With r2SCAN+rVV10 with HSE06 band edges, we obtain for Pd7Se2(001) on ZnO(11-20) (remark: this method failed a lab check: a barrier's change between two metals on one substrate) an electron barrier of 0.601 eV and a hole barrier of 1.92 eV. With r2SCAN+rVV10 with HSE06 band edges, we obtain for Cu(111) on AgAlS2(101) (remark: this method failed a lab check: a barrier's change between two metals on one substrate) an electron barrier of 1.31 eV and a hole barrier of 1.89 eV. Calculations on Ru(0001) on BaWO4(001) (scheelite structure) with r2SCAN+rVV10 with HSE06 band edges yield an electron barrier of 2.01 eV. With r2SCAN+rVV10 with HSE06 band edges, we obtain for the interface between W(110) and Nb2O5(100) an electron barrier of 0.910 eV. Calculations on Ta2N(10-10) on Y2Ti2O7(100) with r2SCAN+rVV10 with HSE06 band edges (remark: this method failed a lab check: a barrier's change between two metals on one substrate) yield an electron barrier of 0.460 eV and a hole barrier of 4.04 eV. Calculations on AlB2-type YSi2(10-10) on AgGaS2(110), lattice match 3 with r2SCAN+rVV10 with HSE06 band edges (remark: this method failed a lab check: a barrier's change between two metals on one substrate) yield an electron barrier of 0.848 eV and a hole barrier of 1.42 eV. With r2SCAN+rVV10 with HSE06 band edges, we obtain for single-layer PtSe2 contacted by Ti(0001) (remark: the sheet didn't stay whole; this method failed a lab check: a barrier's change between two contacts, against spectra) an electron barrier of 1.73 eV and a hole barrier of 0.00844 eV. With r2SCAN+rVV10 with HSE06 band edges, we obtain for P-6m2 MoP(10-10) on Pca21 ZrO2(100) (remark: this method failed a lab check: a barrier's change between two metals on one substrate) an electron barrier of 1.49 eV and a hole barrier of 4.01 eV. Calculations on Pt(110) on Ag2BaGeS4(100) with r2SCAN+rVV10 with HSE06 band edges (remark: this method failed a lab check: a barrier's change between two metals on one substrate) yield an electron barrier of 1.27 eV and a hole barrier of 0.360 eV. With r2SCAN+rVV10 with HSE06 band edges, we obtain for Rh(100) on Sc2O3(100), lattice match 2 (remark: this method failed a lab check: a barrier's change between two metals on one substrate) an electron barrier of 2.47 eV and a hole barrier of 3.21 eV. Calculations on TiSi(110) on Ba3SiO5(112) with r2SCAN+rVV10 with HSE06 band edges (remark: this method failed a lab check: a barrier's change between two metals on one substrate) yield an electron barrier of 2.74 eV and a hole barrier of 2.20 eV. With r2SCAN with hybrid band edges, we obtain for amorphous Al0.8Ca0.2O1.4 on GaN (remark: a learned potential made the glass; this method failed a lab check: barrier for electrons) an electron barrier of 2.54 eV. Calculations on Fm-3m Ag(110) on P-3m1 CaZn2As2(0001) with r2SCAN+rVV10 with HSE06 band edges (remark: this method failed a lab check: a barrier's change between two metals on one substrate) yield an electron barrier of 0.766 eV and a hole barrier of 0.448 eV. With r2SCAN+rVV10 with HSE06 band edges, we obtain for Fm-3m Ag(111) on P-3m1 BaMg2Bi2(0001) (remark: this method failed a lab check: a barrier's change between two metals on one substrate) an electron barrier of 0.344 eV. Calculations on TiGe2(001) on rhombohedral Ga2O3(0001), lattice match 2 with r2SCAN+rVV10 with HSE06 band edges (remark: this method failed a lab check: a barrier's change between two metals on one substrate) yield an electron barrier of 0.867 eV and a hole barrier of 3.77 eV. With r2SCAN+rVV10 with HSE06 band edges, we obtain for Hf3AlN(001) on tetragonal BaTiO3(110) (remark: this method failed a lab check: a barrier's change between two metals on one substrate) an electron barrier of -0.0137 eV and a hole barrier of 3.30 eV.